Simulation summary

Within Boltzmann equation in PET-MAD, on a structure that the potential relaxed and DFT didn't, K3CuO2 in P41212 (temperature: 300) is found to have a mean ratio of phonon linewidth to phonon frequency at 300 K from the Boltzmann equation with MLIP force constants of 11.35 %.

monoclinic AgNpO4 in P21/c (temperature: 300) was studied in Boltzmann equation in PET-OMat, on a structure that the potential relaxed and DFT didn't, where its mean ratio of phonon linewidth to phonon frequency at 300 K from the Boltzmann equation with MLIP force constants equals 8.50 %.

orthorhombic GeTe4Tl2 in Pnma (temperature: 300) was studied in Boltzmann equation in PET-MAD, on a structure that the potential relaxed and DFT didn't, where its mean ratio of phonon linewidth to phonon frequency at 300 K from the Boltzmann equation with MLIP force constants equals 9.72 %.

Within Boltzmann equation in PET-OMat, on a structure that the potential relaxed and DFT didn't, tetragonal O9SrV4 in P4/n (temperature: 300) is found to have a mean ratio of phonon linewidth to phonon frequency at 300 K from the Boltzmann equation with MLIP force constants of 1.45 %, a relative coherence contribution to the lattice thermal conductivity at 300 K (BTE, machine-learned potential) of 6.85 %, a four-phonon scattering fraction for heat-carrying phonons at 300 K (BTE, MLIP) of 7.7 % and a mean free path above which phonons carry half of the heat at 300 K (Boltzmann transport, machine-learned potential) of 28.9 nm.

Within Boltzmann equation in PET-MAD, on a structure that the potential relaxed and DFT didn't, TlAgTe in Pnma (temperature: 300) is found to have a mean ratio of phonon linewidth to phonon frequency at 300 K from the Boltzmann equation with MLIP force constants of 23.20 %.

monoclinic Br2C3Li6 in P21/c (temperature: 300) was studied in Boltzmann equation in PET-MAD, on a structure that the potential relaxed and DFT didn't, where its mean ratio of phonon linewidth to phonon frequency at 300 K from the Boltzmann equation with MLIP force constants equals 13.25 %.

Within Boltzmann equation in PET-MAD, on a structure that the potential relaxed and DFT didn't, Tl3AsSe3 in R3m (temperature: 300) is found to have a mean ratio of phonon linewidth to phonon frequency at 300 K from the Boltzmann equation with MLIP force constants of 16.11 %.

Within Boltzmann equation in PET-MAD, on a structure that the potential relaxed and DFT didn't, orthorhombic Cu2NaO4V in Pmn21 (temperature: 300) is found to have a mean ratio of phonon linewidth to phonon frequency at 300 K from the Boltzmann equation with MLIP force constants of 13.56 %.

CsV2O5 in P21/c (temperature: 300) was studied in Boltzmann equation in PET-OMat, on a structure that the potential relaxed and DFT didn't, where its mean ratio of phonon linewidth to phonon frequency at 300 K from the Boltzmann equation with MLIP force constants equals 14.98 %.

tetragonal CuOTl in I-4m2 (temperature: 300) was studied in Boltzmann equation in PET-MAD, on a structure that the potential relaxed and DFT didn't, where its mean ratio of phonon linewidth to phonon frequency at 300 K from the Boltzmann equation with MLIP force constants equals 11.86 %.

Within Boltzmann equation in PET-MAD, on a structure that the potential relaxed and DFT didn't, K12Cu5V6O24 in C2 (temperature: 300) is found to have a mean ratio of phonon linewidth to phonon frequency at 300 K from the Boltzmann equation with MLIP force constants of 15.08 %.

Within Boltzmann equation in PET-MAD, on a structure that the potential relaxed and DFT didn't, orthorhombic Cs2SeO4 (caesium selenate) in Pnma (temperature: 300) is found to have a mean ratio of phonon linewidth to phonon frequency at 300 K from the Boltzmann equation with MLIP force constants of 17.10 %.